With r2SCAN meta-GGA, we obtain for SnGe4C (P3m1) a density of states within about 0.2 eV of the Fermi level of 0.146 states/eV per atom. With mBEEF, we obtain for Cd2Y (Fd-3m) (on the lattice of Mg2Y) a density of states within about 0.2 eV of the Fermi level of 0.831 states/eV per atom. With r2SCAN meta-GGA, we obtain for ZrVN2 (Pmma) a density of states within about 0.2 eV of the Fermi level of 0.350 states/eV per atom, a spin polarisation near the Fermi level of 12.35 % and a largest spin moment on one atom of 1.095 μB. Calculations on TiV5Sb2 (P-4m2) with HSE06 hybrid DFT yield a density of states within about 0.2 eV of the Fermi level of 0.497 states/eV per atom. Calculations on monoclinic zirconium ruthenium germanide (Zr2RuGe) (No. 11) with r2SCAN+rVV10 yield a density of states within about 0.2 eV of the Fermi level of 0.465 states/eV per atom. Calculations on V5Ru (Cmmm) with r2SCAN+SOC yield a density of states within about 0.2 eV of the Fermi level of 0.961 states/eV per atom. With r2SCAN+SOC, we obtain for orthorhombic intermetallic ReRh2 (No. 63) (external pressure of 7.5 GPa) a density of states within about 0.2 eV of the Fermi level of 0.598 states/eV per atom. Calculations on 3R-niobium disulfide (+1.5% [11-20]/[0001] shear strain) with GAM yield a density of states within about 0.2 eV of the Fermi level of 0.969 states/eV per atom and a mean Fermi velocity of 2.084 10⁵ m/s. Calculations on trigonal Hf2 Se1 Te5 Zr1 (No. 156) (external pressure of 4 GPa) with r2SCAN+D3(BJ) yield a density of states within about 0.2 eV of the Fermi level of 0.231 states/eV per atom. With r2SCAN meta-GGA, we obtain for hexagonal zirconium palladium nitride (Zr2PdN) (No. 194) a density of states within about 0.2 eV of the Fermi level of 0.791 states/eV per atom. With HISS+SOC, we obtain for trigonal cobalt copper tungsten phosphide (CoCuW2P4) (No. 164) a density of states within about 0.2 eV of the Fermi level of 0.310 states/eV per atom. With HSE06 hybrid DFT, we obtain for TaWInC (P-6m2) a density of states within about 0.2 eV of the Fermi level of 0.341 states/eV per atom, a shear modulus (Hill average) of 97.63 GPa, a Young's modulus (Hill average) of 250.5 GPa, an elastic constant C11 of 313.1 GPa, an elastic constant C12 of 94.20 GPa and an elastic constant C13 of 154.2 GPa. With r2SCAN+D3(BJ)-ATM, we obtain for rhombohedral titanium zinc nitride (Ti2ZnN) (No. 166) a density of states within about 0.2 eV of the Fermi level of 0.600 states/eV per atom and a mean Fermi velocity of 3.098 10⁵ m/s. With r2SCAN meta-GGA, we obtain for monoclinic Ge3 Pb1 Si3 Sn1 (No. 6) ((001)-plane biaxial strain: +2%) a density of states within about 0.2 eV of the Fermi level of 0.041 states/eV per atom, an energy relative to the unstrained cell of 8.731 meV/atom and a mean in-plane stress, positive in tension of 2.702 GPa. With DFT-LDA, we obtain for cubic intermetallic WAl (No. 227) a density of states within about 0.2 eV of the Fermi level of 0.252 states/eV per atom and a mean Fermi velocity of 4.944 10⁵ m/s. Calculations on β-ZrSi (Cmcm) (+2% biaxial strain in the (010) plane) with HSE06 hybrid DFT yield a density of states within about 0.2 eV of the Fermi level of 0.228 states/eV per atom, an energy relative to the unstrained cell of 14.87 meV/atom and a mean in-plane stress, positive in tension of 6.527 GPa. With rev-vdW-DF2, we obtain for tetragonal ordered Zr0.5Hf0.5GeSb (No. 99) a density of states within about 0.2 eV of the Fermi level of 0.363 states/eV per atom. Calculations on monoclinic Ag2 Cu1 S1 Se3 Si1 (No. 8) with HSE06 hybrid DFT yield a density of states within about 0.2 eV of the Fermi level of 0.453 states/eV per atom. Calculations on TiReSSe3 (P3m1) with rVV10 yield a density of states within about 0.2 eV of the Fermi level of 0.679 states/eV per atom, a spin polarisation near the Fermi level of 56.70 %, a shear modulus (Hill average) of 12.63 GPa, a Young's modulus (Hill average) of 34.35 GPa, an elastic constant C11 of 72.94 GPa and an elastic constant C12 of 55.32 GPa. With TPSS, we obtain for cubic intermetallic Y2PdAg (No. 225) a density of states within about 0.2 eV of the Fermi level of 0.735 states/eV per atom and a mean Fermi velocity of 5.098 10⁵ m/s. Calculations on CsCl-type LiPd (No. 221) ((111)-plane biaxial strain: +1%) with r2SCAN meta-GGA yield a density of states within about 0.2 eV of the Fermi level of 0.300 states/eV per atom, a mean Fermi velocity of 8.452 10⁵ m/s, an energy relative to the unstrained cell of 1.202 meV/atom and a mean in-plane stress, positive in tension of 1.516 GPa. Calculations on trigonal hafnium tantalum nitride (HfTaN2) (No. 164) with optB88-vdW yield a density of states within about 0.2 eV of the Fermi level of 0.420 states/eV per atom and a mean Fermi velocity of 4.733 10⁵ m/s. With r2SCAN meta-GGA, we obtain for trigonal scandium hafnium nitride (ScHf2N3) (No. 164) a density of states within about 0.2 eV of the Fermi level of 0.243 states/eV per atom, a Drude plasma energy (mean over directions) of 7.122 eV, a Drude plasma energy (in the basal plane) of 7.463 eV, a Drude plasma energy (along c) of 6.388 eV, a resistivity times mean free path, ρλ (mean over directions) of 9.440 10⁻¹⁶ Ω m² and a resistivity times mean free path, ρλ (in the basal plane) of 8.608 10⁻¹⁶ Ω m². Calculations on tetragonal calcium yttrium indium sulfide (CaY2InS) (No. 123) with GGA-PBEsol yield a density of states within about 0.2 eV of the Fermi level of 0.428 states/eV per atom, a shear modulus (Hill average) of 37.77 GPa, a Young's modulus (Hill average) of 93.67 GPa, an elastic constant C11 of 164.8 GPa, an elastic constant C12 of 17.57 GPa and an elastic constant C13 of 11.71 GPa. With LAK, we obtain for tetragonal calcium lanthanum sulfide (CaLaS2) (No. 123) a density of states within about 0.2 eV of the Fermi level of 0.316 states/eV per atom and a mean Fermi velocity of 7.364 10⁵ m/s. Calculations on tetragonal B1 In3 N2 P2 (No. 115) ((001)-plane biaxial strain: +1.5%) with DFT-LDA yield a density of states within about 0.2 eV of the Fermi level of 0.103 states/eV per atom. With optB86b-vdW, we obtain for orthorhombic ordered LaTa0.5Nb1.5Rh2 (No. 21) a density of states within about 0.2 eV of the Fermi level of 0.646 states/eV per atom. Calculations on Ag2SnSTe2 (P3m1) with WC yield a density of states within about 0.2 eV of the Fermi level of 0.606 states/eV per atom. With DFT-LDA, we obtain for Hf2CO (P4/nmm) (on the lattice of Hf2CN) a density of states within about 0.2 eV of the Fermi level of 0.318 states/eV per atom. With AM05, we obtain for hexagonal ordered Zr2BTe0.5Se0.5 (No. 187) a density of states within about 0.2 eV of the Fermi level of 0.514 states/eV per atom. Calculations on tetragonal intermetallic TiPt6Pd (No. 123) ((001)-plane biaxial strain: -1%) with DFT-LDA yield a density of states within about 0.2 eV of the Fermi level of 0.924 states/eV per atom. Calculations on tetragonal intermetallic HfTaIn4 (No. 123) ((001)-plane biaxial strain: -2%) with WC+SOC yield a density of states within about 0.2 eV of the Fermi level of 0.416 states/eV per atom.